DFT results

At the r2SCAN level, Ba5O(PO4)3 (space group P63/m) shows a vibrational Helmholtz energy A$_{vib}$ at 50 K of 72 meV/atom, a vibrational Helmholtz energy A$_{vib}$ at 100 K of 69 meV/atom, a vibrational Helmholtz energy A$_{vib}$ at 200 K of 55 meV/atom, a vibrational Helmholtz energy A$_{vib}$ at 298 K of 33 meV/atom, a vibrational Helmholtz energy A$_{vib}$ at 600 K of -68 meV/atom and a vibrational Helmholtz energy A$_{vib}$ at 1000 K of -255 meV/atom.
According to r2SCAN, the zinc gallium aluminum selenide Zn$_{3}$GaAlSe$_{6}$ (space group R3) has a vibrational Helmholtz energy A$_{vib}$ at 50 K of 30 meV/atom, a vibrational Helmholtz energy A$_{vib}$ at 100 K of 26 meV/atom, a vibrational Helmholtz energy A$_{vib}$ at 200 K of 5 meV/atom, a vibrational Helmholtz energy A$_{vib}$ at 298 K of -26 meV/atom, a vibrational Helmholtz energy A$_{vib}$ at 600 K of -165 meV/atom and a vibrational Helmholtz energy A$_{vib}$ at 1000 K of -408 meV/atom.
According to r2SCAN, PdSbSe (space group P213) has a vibrational Helmholtz energy A$_{vib}$ at 50 K of 24 meV/atom, a vibrational Helmholtz energy A$_{vib}$ at 100 K of 20 meV/atom, a vibrational Helmholtz energy A$_{vib}$ at 200 K of -3 meV/atom, a vibrational Helmholtz energy A$_{vib}$ at 298 K of -37 meV/atom, a vibrational Helmholtz energy A$_{vib}$ at 600 K of -185 meV/atom and a vibrational Helmholtz energy A$_{vib}$ at 1000 K of -442 meV/atom.
According to r2SCAN, the calcium indium oxide CaIn$_{2}$O$_{4}$ (space group Fd$\bar{3}$m) has a vibrational Helmholtz energy A$_{vib}$ at 50 K of 58 meV/atom, a vibrational Helmholtz energy A$_{vib}$ at 100 K of 57 meV/atom, a vibrational Helmholtz energy A$_{vib}$ at 200 K of 47 meV/atom, a vibrational Helmholtz energy A$_{vib}$ at 298 K of 30 meV/atom, a vibrational Helmholtz energy A$_{vib}$ at 600 K of -62 meV/atom and a vibrational Helmholtz energy A$_{vib}$ at 1000 K of -241 meV/atom.
According to r2SCAN+U, the strontium vanadium oxide Sr$_{2}$V$_{3}$O$_{9}$ (space group Cc) has a vibrational Helmholtz energy A$_{vib}$ at 50 K of 69 meV/atom, a vibrational Helmholtz energy A$_{vib}$ at 100 K of 67 meV/atom, a vibrational Helmholtz energy A$_{vib}$ at 200 K of 57 meV/atom, a vibrational Helmholtz energy A$_{vib}$ at 298 K of 38 meV/atom, a vibrational Helmholtz energy A$_{vib}$ at 600 K of -53 meV/atom and a vibrational Helmholtz energy A$_{vib}$ at 1000 K of -229 meV/atom.
At the r2SCAN+rVV10 level, BN (space group P$\bar{6}$m2) shows a vibrational Helmholtz energy A$_{vib}$ at 50 K of 156 meV/atom, a vibrational Helmholtz energy A$_{vib}$ at 100 K of 156 meV/atom, a vibrational Helmholtz energy A$_{vib}$ at 200 K of 153 meV/atom, a vibrational Helmholtz energy A$_{vib}$ at 298 K of 148 meV/atom, a vibrational Helmholtz energy A$_{vib}$ at 600 K of 110 meV/atom and a vibrational Helmholtz energy A$_{vib}$ at 1000 K of 19 meV/atom.
According to r2SCAN, the magnesium chromium vanadium sulfide Mg$_{2}$Cr$_{3}$VS$_{8}$ (space group R$\bar{3}$m) has a vibrational Helmholtz energy A$_{vib}$ at 50 K of 47 meV/atom, a vibrational Helmholtz energy A$_{vib}$ at 100 K of 45 meV/atom, a vibrational Helmholtz energy A$_{vib}$ at 200 K of 34 meV/atom, a vibrational Helmholtz energy A$_{vib}$ at 298 K of 13 meV/atom, a vibrational Helmholtz energy A$_{vib}$ at 600 K of -89 meV/atom and a vibrational Helmholtz energy A$_{vib}$ at 1000 K of -284 meV/atom.
According to r2SCAN, AlTeO$_{3}$F (space group P2$_{1}$/c) has a vibrational Helmholtz energy A$_{vib}$ at 50 K of 73 meV/atom, a vibrational Helmholtz energy A$_{vib}$ at 100 K of 72 meV/atom, a vibrational Helmholtz energy A$_{vib}$ at 200 K of 64 meV/atom, a vibrational Helmholtz energy A$_{vib}$ at 298 K of 50 meV/atom, a vibrational Helmholtz energy A$_{vib}$ at 600 K of -29 meV/atom and a vibrational Helmholtz energy A$_{vib}$ at 1000 K of -188 meV/atom.